Calculated properties

| Crystal | Space group | System | Functional | Result |
|---|---|---|---|---|
| Nb3Mo13 | Amm2 | - | optB88-vdW | calculated band gap 0.00 eV |
| PdCu2Te6 | P-31m | (0001)-plane biaxial strain: +1% | DFT (PBEsol) | density of states within about 0.2 eV of the Fermi level 0.516 states/eV per atom; energy relative to the unstrained cell 1.479 meV/atom; mean in-plane stress, positive in tension 1.078 GPa |